DFT results

rSCAN predicts that CoP3 [Im-3] (remark: doubtful) has a mean density of states in a window of roughly ±0.4 eV centred on EF of 0.035 states/eV per atom.

DFT (PBEsol) gives ordered Hf0.75Zr0.25NbN2 [P-6m2] a mean density of states in a window of roughly ±0.4 eV centred on EF of 0.357 states/eV per atom.

DFT (PBEsol) gives a Cd-on-Ag substitution (next to 9 Ag and 3 Sn) in Ag2AuSn [P3m1] (with 25% cadmium) a mean density of states in a window of roughly ±0.4 eV centred on EF of 0.327 states/eV per atom.

DFT (PBEsol) gives CaRuO3 [I4/mcm] a mean density of states in a window of roughly ±0.4 eV centred on EF of 0.678 states/eV per atom, a spin polarization near the Fermi level of -10.49 % and a maximum local spin moment of 0.163 μB.